Computed values

[DFT-r2SCAN] Ti5Se4 in I4/m: density of states N(E) averaged over approximately E_F ± 0.4 eV = 0.702 states/eV per atom
[DFT-PBEsol] CsCu4S3 in P4/mmm, neutral O in an interstitial position, calculated in a cell of 32 atoms: density of states N(E) averaged over approximately E_F ± 0.4 eV = 0.479 states/eV per atom
[DFT-HSE06] Sc5Al3 in C2/m, Ga at the Al position (next to 12 Sc), site fraction 1/12: density of states N(E) averaged over approximately E_F ± 0.4 eV = 0.646 states/eV per atom
[DFT-r2SCAN] Hf3Ir5B2 in P4/mbm, Fe at the Ir position (4-fold site), site fraction 1/20: density of states N(E) averaged over approximately E_F ± 0.4 eV = 0.277 states/eV per atom
[r2SCAN+rVV10+SOC] IrCoCuSi in F-43m, Pd at the Cu position, site fraction 1/8: density of states N(E) averaged over approximately E_F ± 0.4 eV = 0.660 states/eV per atom
[MS0] Na3N in Pm-3m: density of states N(E) averaged over approximately E_F ± 0.4 eV = 0.643 states/eV per atom
[r2SCAN+SOC] La3Ir4P4 in Immm: density of states N(E) averaged over approximately E_F ± 0.4 eV = 0.359 states/eV per atom
[DFT (LDA)] ScNb2Si2 in P4/mbm: density of states N(E) averaged over approximately E_F ± 0.4 eV = 0.492 states/eV per atom
[DFT-PBEsol] Nb2Pt2Ag5Pd3 in Cm: density of states N(E) averaged over approximately E_F ± 0.4 eV = 0.600 states/eV per atom, arithmetic mean of the Voigt and Reuss shear moduli = 60.91 GPa, VRH-averaged elastic modulus E = 164.2 GPa, maximum phonon frequency at Γ (simulation cell) = 209.4 cm-1, ΔH_mix relative to NbPtPd4 (Cmmm) and NbPtAg4 (Cmmm) = -30.21 meV/atom, isotropic Poisson ratio (VRH) = 0.348
[rVV10] TiPt3SSe7 in Cm, neutral vacant Pt site (site 2 of 3), calculated in a cell of 24 atoms (remark: doubtful: it relaxed to a cell whose proportions differ from the given one's by over 8%): density of states N(E) averaged over approximately E_F ± 0.4 eV = 0.327 states/eV per atom
[r2SCAN+D3(BJ)] 1T-silicon ditelluride (remark: doubtful): density of states N(E) averaged over approximately E_F ± 0.4 eV = 0.348 states/eV per atom
[DFT-r2SCAN] TiCoNiGa in F-43m, Hf at the Ti position, site fraction 1/8: density of states N(E) averaged over approximately E_F ± 0.4 eV = 0.312 states/eV per atom, spin polarization ratio near the Fermi energy = 31.96 %, net spin magnetic moment per cell = 15.95 μ_B, highest spin magnetic moment among all atomic sites = 1.448 μ_B
[r2SCAN+D3(BJ)] NbSn4S6Se4 in P3m1: density of states N(E) averaged over approximately E_F ± 0.4 eV = 0.172 states/eV per atom
[rVV10] La3NiIn5 in P31m, neutral Ni on the In site (9-fold site), calculated in a cell of 27 atoms: density of states N(E) averaged over approximately E_F ± 0.4 eV = 0.669 states/eV per atom
[DFT-PBEsol] chromium gallium carbide MAX phase, Co at the Cr position, site fraction 1/16: density of states N(E) averaged over approximately E_F ± 0.4 eV = 0.878 states/eV per atom, spin polarization ratio near the Fermi energy = 2.31 %, net spin magnetic moment per cell = 2.765 μ_B, highest spin magnetic moment among all atomic sites = 0.693 μ_B
[DFT-r2SCAN] Ta3Ru4Al in P4/mmm, Ge substituting for Al, 1 in 4: density of states N(E) averaged over approximately E_F ± 0.4 eV = 0.514 states/eV per atom